Computed values

Compound; Case; Theory; Remark; Phonon thermal conductivity at 300 K and a defect density of 1 × 10¹⁷ cm⁻³ [W/(m·K)]; Lattice thermal conductivity κL (300 K, 1e18 defects/cm³) [W/(m·K)]; κ_lat(300 K) at a defect concentration of 1×10¹⁹ cm⁻³ [W/(m·K)]; Lattice thermal conductivity at 300 K for a defect concentration of 1 × 10²⁰ cm⁻³ [W/(m·K)]
zincblende SiC; Re on the C site, charge state +1, 2 unpaired electrons, off-center Re, free-carrier scattering neglected; PBEsol (partly with r2SCAN force constants) + T-matrix and Boltzmann transport; "the same calculation in r2SCAN missed its lab check on dopants that give free carriers; the defect's scattering is probably a little low; leaves out scattering by the defect's spin or reorientation; from a small supercell, whose images affect the defect strongly"; 476; 437; 311; 122